First-principles data

Calculations on Sr₂InNbO₆ in P2₁/c, no. 14 with r²SCAN yield a highest phonon frequency of 792 cm-1, a mean phonon frequency of 306 cm-1, a Debye temperature of the mean phonon frequency of 586 K, a widest phonon gap of 109 cm-1, a zero point energy of 56.8 meV/atom and an isochoric specific heat at 298 K of 0.424 J/(g K).
Calculations on BaRuTeO₆ in P312, no. 149 with r²SCAN yield a highest phonon frequency of 697 cm-1, a highest longitudinal phonon frequency at gamma of 691 cm-1, a mean phonon frequency of 356 cm-1, a Debye temperature of the mean phonon frequency of 683 K, a widest phonon gap of 49 cm-1 and a zero point energy of 66.2 meV/atom.
With r²SCAN, we obtain for ordered Mg₀.₅Zn₀.₅F₂ in Pnc2, no. 30 a highest phonon frequency of 580 cm-1, a highest longitudinal phonon frequency at gamma of 580 cm-1, a mean phonon frequency of 292 cm-1, a Debye temperature of the mean phonon frequency of 560 K, a widest phonon gap of 0 cm-1 and a zero point energy of 54.3 meV/atom.
With r²SCAN, we obtain for rubidium hexafluoroantimonate in R-3, no. 148 a highest phonon frequency of 680 cm-1, a highest longitudinal phonon frequency at gamma of 680 cm-1, a mean phonon frequency of 272 cm-1, a Debye temperature of the mean phonon frequency of 522 K, a widest phonon gap of 241 cm-1 and a zero point energy of 50.6 meV/atom.
Calculations on Ti₂GeC MAX phase in P6₃/mmc, no. 194 with r²SCAN yield a highest phonon frequency of 663 cm-1, a mean phonon frequency of 327 cm-1, a Debye temperature of the mean phonon frequency of 627 K, a widest phonon gap of 195 cm-1, a zero point energy of 60.8 meV/atom and an isochoric specific heat at 298 K of 0.440 J/(g K). In experiments on it, the Debye temperature is 728 K (211 MAX phase, from elastic constants).
Calculations on MgAlTiS4 in Imma with r²SCAN (remark: has imaginary modes; may be too low, without LO-TO splitting) yield a highest phonon frequency of 418 cm-1.
With r²SCAN, we obtain for SrCaZnAsP in Cmc21 a highest phonon frequency of 306 cm-1, a highest longitudinal phonon frequency at gamma of 306 cm-1, a mean phonon frequency of 163 cm-1, a Debye temperature of the mean phonon frequency of 313 K, a widest phonon gap of 0 cm-1 and a zero point energy of 30.3 meV/atom.
Calculations on Hg3S2F2 in I213 with r²SCAN yield a highest phonon frequency of 338 cm-1, a highest longitudinal phonon frequency at gamma of 331 cm-1, a mean phonon frequency of 149 cm-1, a Debye temperature of the mean phonon frequency of 286 K, a widest phonon gap of 65 cm-1 and a zero point energy of 27.7 meV/atom.